According to LAK on r²SCAN geometries, a Zn atom (with a share of the trapped electrons; neighbours O at 1.95, 1.98 and 2.08 Å; nearest metal Ga at 2.37 Å; 4.7 Å from the defect) at an O vacancy holding one H (charge -1; as H on metal; the missing O was bonded to 1 Ga and 2 Zn; nearest metals Zn at 1.5 Å, Zn at 2.1 Å, Ga at 2.7 Å, Ga at 2.9 Å and Ga at 3.4 Å) in amorphous Ga-Zn-O with Ga:Zn = 1:1 (remark: such values missed their lab check; a learned potential made the glass; metals trap two of the electrons) has a ⁶⁷Zn quadrupolar coupling constant C_Q of 16.9 MHz and a quadrupole asymmetry parameter η of 0.84.

According to r²SCAN on r²SCAN+rVV10 geometries, a C atom (in C12H10Co2O6; bonded to O and Co, and to N of the surface; one of 2 alike) of reacted dicobalt hexacarbonyl tert-butylacetylene (rearranged) on clean (10-10)-oriented AlN surface (surface coverage 0.59 nm⁻²) (remark: other products may be lower) has a Bader charge on C in the ground state of 1.12 e and an initial-state C 1s CLS range over like atoms (max − min) of 0.34 eV.

According to DD-PBE0 on HSE06 geometries, Si on Ga's site next to Zn on Ga's site in β-Ga2O3 (space group C2/m) (charge +1, spin 1/2, on the Ga site with 4 O at a mean 1.84 Å and the Ga site with 4 O at a mean 1.84 Å, about C1 symmetry) has a summed spin population Σρ(Ga) of -0.02 electrons, a summed spin population Σρ(O) of 1.02 electrons, a summed spin population Σρ(Si) of 0.00 electrons and a summed spin population Σρ(Zn) of 0.00 electrons.

At the optB88-vdW on rev-vdW-DF2 geometries level, an ordered monolayer of the carboxylic acid C9H18O2 (R-COOH → RCOO* + ½ H2, R = octyl) on clean Ni(111) single-crystal surface (coverage 5.5 molecules nm⁻², 2 per surface cell) (remark: not checked against measurements; noisy by about 0.05 eV) shows a WF of the uncoated surface of 5.39 eV.

At the DD-RSH-CAM level, a strontium atom occupying an aluminum lattice site in ordered Ga0.75Al0.25P (space group P-43m) (alloy with ordered site occupancies) (remark: this method missed its lab check) shows a transition level ε(+/0) measured from the VBM of 0.14 eV, a transition level ε(+/0) measured down from the CBM of 2.23 eV, a transition level ε(0/-) measured from the VBM of 0.77 eV and a transition level ε(0/-) measured down from the CBM of 1.60 eV.

According to HSE06 on r²SCAN+rVV10 geometries, Hf0.5Zr0.5O2, tetragonal, S.G. P42/nmc, cation sites 12.5% Al and 6.25% W (cell and ions relaxed to zero stress, single Hf13Zr13Al4W2O64 SQS cell) (remark: not checked against measurements; the tetragonal cell is distorted, and is tetragonal only on average) has a calculated Eg (counting any defect levels) of 4.3 eV.

At the optB88-vdW//rev-vdW-DF2 level, the reaction Ru(cymene)(tmm)* → Ru(cyclo[C(C(CH3)2)CHCHC(CH3)CHCH])(tmm)* + H* on Ru(0001) precovered with 3.8 NH per nm² (1.59 nm² cell, cymene: p-cymene, tmm: trimethylenemethane) (remark: the same calculation in rev-vdW-DF2 missed its lab check on clean surfaces' barriers) shows an activation energy (Ea) relative to the adsorbed reactant state of 0.46 eV and a transition-state destabilization relative to the clean surface, both energies referenced to the gas (positive = less stable) of 0.96 eV.

According to HSE06+D3(BJ), a (V_O + 2H) defect near the interface of amorphous Al2O3 with a MoS2 monolayer (at a depth of 1.5 Å in amorphous Al2O3 from interface 1) (remark: one site in one model; includes a wider rearrangement of the stack; a lower structure may be missing; the passivant doesn't stay bonded at the defect; an unsure charge correction; not checked against measurements) has a binding energy (positive if bound) relative to 2 free H atoms (Fermi level at the VBM of monolayer MoS2) of 8.07 eV and a binding energy (positive if bound) relative to 2 free H atoms (Fermi level at mid-gap of monolayer MoS2) of 5.95 eV.